We ran r²SCAN+rVV10 on monoclinic C8H9BrN2O (No. 4) and found that its number of 2p electrons per carbon atom in filled states is 2.7, its normalized first moment of the occupied C 2p projected density of states about the VBM is -4.58 eV, its number of 1s electrons per hydrogen atom in filled states is 0.6, its normalized first moment of the occupied H 1s projected density of states about the VBM is -5.75 eV, its number of 2p electrons per oxygen atom in filled states is 4.7 and its normalized first moment of the occupied O 2p projected density of states about the VBM is -3.04 eV.

We ran r²SCAN+rVV10 on the 119Sn Mössbauer spectrum of orthorhombic In5SnBi2 (No. 55) and found that its tin isomer shift referenced to SnO2 or CaSnO3 is 2.93 mm/s, its ΔEQ(Sn) is -0.37 mm/s, its EFG Vzz (Sn) is 4.41 ×10²¹ V/m² and its electric field gradient asymmetry η at the tin nucleus is 0.05.

We ran DFT-r2SCAN on TaRhSi (Pnma) and found that its average net Bader charge per Ta atom is 1.32 e, its average net Bader charge per Rh atom is -1.17 e and its average net Bader charge per Si atom is -0.15 e.

When tetragonal SrPtN (No. 123) is calculated with DFT-r2SCAN, the bare intraband plasma frequency ħω_p is 5.38 eV, the unscreened plasma energy (minimum over polarisation directions) is 1.83 eV, the ħω of the lowest plasmon is 4.01 eV, the onset of interband transitions is 0.79 eV, the transparency window width above the plasmon energy is 0.00 eV and the localized surface plasmon resonance quality factor −ε1/ε2 at 633 nm is 0.54.

When C12H10Br4Hg2N4 (P-1) is calculated with r²SCAN+rVV10, the C24 is 2.6 GPa, the C25 is -1.4 GPa, the C26 is -7.5 GPa, the C34 is 1.1 GPa, the C35 is -7.5 GPa and the C36 is -0.2 GPa.

We ran DFT-r2SCAN on Na3EuF7 (Cm) and found that its a-axis hole effective mass is 4.0 m_0, its hole effective mass along the b axis is 4.8 m_0 and its hole effective mass perpendicular to the ab plane is 15 m_0.

We ran r²SCAN+rVV10 shifted to the HSE06 gap on triclinic C9H7ClN2 (No. 2) and found that its refractive index at 589 nm nearly normal to the ac plane is 1.56, its refractive index n at 15° from [100] (λ = 589 nm) is 1.95 and its n(589 nm) at 32° from c is 2.36.

We ran DFT-r2SCAN on La2Pd4As3P (P-4m2) and found that its optical reflectivity R at 450 nm is 45 %, its optical reflectivity R at 550 nm is 44 %, its optical reflectivity R at 633 nm is 41 % and its optical reflectivity R at 650 nm is 41 %.